DD-PBE0 on HSE06 geometries run on α-quartz SiO2 [P3221], Al on Si's site, charge 0, spin 1/2, about C1 symmetry, nucleus: Si with 4 O at 1.60 to 1.62 Å, 3.56 Å from the atom with the most spin (remark: HSE06, which gave the structure, may spread the hole too far; the isotropic part lacks core polarization) finished: isotropic HFCC of ²⁹Si = 2.29 MHz, axial component b of the ²⁹Si hyperfine tensor (A∥ = a + 2b) = -0.37 MHz